Simulation summary

Q: What does HSE06 hybrid DFT give for the neutral aluminum vacancy (site 9 of 9) in ordered In₀.₁Al₀.₉Sb (space group P1) (40-atom cell, μ_i = μ_i(pure element)) (remark: doubtful: it includes the strain energy of another functional's geometry)?
A: The defect formation energy is 3.3 eV.

Q: What does r2SCAN+rVV10 give for an isolated sheet of AgHS (space group Aem2) (1 monolayer) (remark: doubtful: it includes the strain energy of another functional's geometry)?
A: The formation energy per atom is -0.1 eV/atom.

Task: estimate the HSE06+D3(BJ) result for an isolated sheet of ZrTaSnSe₆ (space group Cm) (1 monolayer) (remark: doubtful: it includes the strain energy of another functional's geometry).
Answer: formation energy per atom -0.7 eV/atom

Task: estimate the rVV10 result for ScSbSeTe2 (space group C2/m) (remark: without LO-TO splitting).
Answer: highest-frequency Γ mode without LO–TO splitting 235 1/cm